Within hybrid DFT (HSE06), SnTe (No. 62) is found to have a theoretical electronic band gap of 0.3 eV. As measured, SnTe (NaCl type, Fm-3m) has a band gap of 0.18 eV (300 K).

Within DFT (r2SCAN), Mg3CdS4 (P-43m) is found to have a bulk modulus K of 60 GPa.

La₃InO₆ (No. 148) was studied in DFT (r2SCAN), where its theoretical electronic band gap equals 4.0 eV.

Within the study of adsorption in HSE06+D4 (starting from r2SCAN's structures), the (0001) surface of ZrTi5N2 (P3m1) is found to have a CO adsorption energy (HSE06+D4) of -4.665 eV.

Within r2SCAN, over all directions, Cd₃Zn₈SnTe₁₂ (No. 1) is found to have an effective mass of electrons of 0.15 m_e.

BaTa₂O₆ (No. 162) was studied in HSE06 (on a learned potential's structures, which DFT didn't relax again where its forces were small, with any size correction from that potential's own relaxations, and in HSE06's lattice), where its Em (Cu_i, lowest-barrier path, HSE06) equals 0.268 eV.

Within hybrid DFT (HSE06), AgCuS (No. 63) is found to have a magnetic moment per atom of 0.0 μ_B/atom.

NiAsO₃(101̄) surface (No. 1) was studied in r2SCAN+U (remark: may be polar), where its surface energy γ equals 0.9 J/m2.

LiSc₃O₄ (No. 139) was studied in r2SCAN+rVV10, where its atomic volume equals 10 Å³ per atom.

KMo₃Te₃(213̄0) surface (No. 176) was studied in r2SCAN+rVV10, where its surface energy γ equals 0.3 J/m2.

Within r2SCAN+rVV10, Lu₂GeTe(100) surface (No. 141) is found to have a work function φ of 4.0 eV.

Within DFT (r2SCAN), L12 HfAl₃(221) surface (No. 221) is found to have a surface energy γ of 1.4 J/m2.